When the (100) orthorhombic CaTiN2 surface (#59) (film 3.6 angstroms in thickness) is calculated with PBEsol, the surface energy is 1.16 J m⁻².
When the (001) tetragonal CoSn4 surface (#142) (film 5.8 angstroms in thickness) is calculated with LDA (remark: doubtful: it includes the strain energy of another functional's geometry), the surface energy is 0.63 J m⁻².
We ran PBEsol on the (101) surface of Ti3ZnAl2 (P4/mmm) (10.8 Å film) and found that its surface energy is 2.16 J m⁻².
When the (10-10) rhombohedral sodium azide surface (#166) (film 5.3 angstroms in thickness) is calculated with HSE06, the surface energy is 0.41 J m⁻².
When the (001) tetragonal Li2AuSn2 surface (#141) (film 19.6 angstroms in thickness) is calculated with BEEF-vdW (remark: doubtful: it includes the strain energy of another functional's geometry), the surface energy is 0.93 J m⁻².
When the (100) monoclinic Ga5P2As2Sb surface (#5) (film 13.4 angstroms in thickness) is calculated with PBEsol+D3(BJ) (remark: doubtful: it includes the strain energy of another functional's geometry), the surface energy is 1.27 J m⁻².
We ran MEAM (force field) on the (001) monoclinic Mn2Fe surface (#15) (film 9.8 angstroms in thickness) and found that its surface energy is 1.55 J m⁻².
We ran MACE-MPA-0 (machine-learned potential) on the (001) orthorhombic HfCoAl2 surface (#63) (film 13.2 angstroms in thickness) and found that its surface energy is 2.09 J m⁻².